Calculated properties

Crystal; Space group; Case; Functional; Remark; log₁₀(N_vac/N_host) for a trapped He fraction of 0.5 at T = 100 °C; log₁₀(N_vac/N_host) for a trapped He fraction of 0.5 at T = 400 °C; log₁₀(N_vac/N_host) for a trapped He fraction of 0.5 at T = 800 °C
Al; Fm3̄m; bound vacancy–helium pair; r²SCAN; not checked against measurements; -36.6; -20.1; -12.4
Si₂V; P6₂22; one He atom captured by the Si monovacancy; r2SCAN+rVV10 on rescaled r2SCAN geometries; not checked against measurements; -44.5; -24.7; -15.5
AlCo; Pm3̄m; one He atom captured by the Co monovacancy; r²SCAN; "not checked against measurements; run without spin, though r2SCAN would give the crystal moments"; -50.8; -28.1; -17.5
NTa; P6̄2m; one He atom captured by the N monovacancy; PBEsol on rescaled r2SCAN geometries; not checked against measurements; -15.9; -9.0; -5.7